| Formula | Case | Theory | Remark | log10 of the relative uptake rate on Cu(111) versus SiO$_{2}$ at 150 °C | log10 of the relative uptake rate on Cu(111) versus SiO$_{2}$ at 250 °C |
|---|---|---|---|---|---|
| bare Cu(111) versus amorphous SiO2 with 4.1 OH per nm² | initial uptake of (cyclopentadienyl)tris(dimethylamido)hafnium after the inhibitor 1-octanethiol (100 Pa; a layer with a one-molecule gap in each cell wherever it stays), precursor at 10 Pa | transition-state theory on optB88-vdW//r2SCAN+rVV10 (no better than guessing on published processes) | r2SCAN+rVV10 missed its lab check on sticking probabilities; first steps on ideal surfaces, not a film's selectivity; one patch of a glass that a learned potential made; the slab has a lower form; this approach missed its lab check on selectivity; uptake on Cu(111) is rough | -61.7 | -51.2 |